DFT results

DFT-r2SCAN run on bromellite (BeO), F_{O}, in the q = +1 charge state finished: Bader charge of Be (mean over 3 atoms 1.8 Å from the defect's centre) = 1.72 e, Bader charge of Be (one atom 1.9 Å from the defect's centre) = 1.72 e, Bader charge of O (mean over 12 atoms 2.7 Å from the defect's centre) = -1.72 e
DFT-r2SCAN run on BN in F-43m, #216, beryllium replacing boron at the intrinsic stacking fault on the (111) plane, in the q = -1 charge state finished: Bader charge of Be (on the site nearest the fault plane) = 1.71 e, distance from Be to its nearest atom (on the site nearest the fault plane) = 1.657 Å, Bader charge of Be (far from the fault) = 1.70 e, distance from Be to its nearest atom (far from the fault) = 1.648 Å
DFT-r2SCAN run on Be atom dissolved interstitially in amorphous Si3N4, 0 charge state, average over supercells (remark: a learned potential made the glass; the guest binds to a flaw of the glass in some cells) finished: Bader charge of Be (at the start of migration) = 1.73 e, net spin moment (at the start of migration) = 0 μB, distance from Be to its nearest atom (at the start of migration) = 1.61 Å, strain energy of the glass (at the start of migration) = 4.85 eV
DFT-r2SCAN run on aluminum nitride (AlN) in P63mc, #186, Be_Al at the (0001) I1 stacking fault, in the q = -1 charge state finished: Bader charge of Be (on the site nearest the fault plane) = 1.73 e, distance from Be to its nearest atom (on the site nearest the fault plane) = 1.836 Å, Bader charge of Be (far from the fault) = 1.73 e, distance from Be to its nearest atom (far from the fault) = 1.827 Å
DFT-r2SCAN run on Ru in P63/mmc, #194, substitutional Be on the Ru site at the maximum of the generalized stacking fault energy (GSFE) curve for 1/3[-12-10] slip on the (10-10) plane finished: Bader charge of Be (on the site nearest the fault plane) = 1.37 e, distance from Be to its nearest atom (on the site nearest the fault plane) = 2.576 Å, Bader charge of Be (far from the fault) = 1.41 e, distance from Be to its nearest atom (far from the fault) = 2.627 Å, relaxation volume (far from the fault) = -2.9 Å³
r2SCAN (VASP) run on aluminum antimonide (AlSb) in F-43m, #216, beryllium replacing aluminum at the intrinsic stacking fault on the (111) plane, in the q = -1 charge state finished: Bader charge of Be (on the site nearest the fault plane) = 1.4 e, shortest Be-Sb distance (on the site nearest the fault plane) = 2.502 Å, displacement of Be off its site (on the site nearest the fault plane) = 0.00 Å, Bader charge of Be (far from the fault) = 1.4 e, shortest Be-Sb distance (far from the fault) = 2.499 Å, displacement of Be off its site (far from the fault) = 0.00 Å
DFT-r2SCAN run on Cu in Fm-3m, #225, decohesion at a (111) layer of beryllium atoms substituting for copper, 4.52 Be atoms/nm² (1 per 4 primitive in-plane cells), charge-neutral supercell, cleavage plane between atomic layers 2.06 Å apart, Be in the crystal prior to cleavage finished: Bader charge of Be = 1.15 e, shortest Be-Cu distance = 2.476 Å, expansion normal to the sheet = -0.06 Å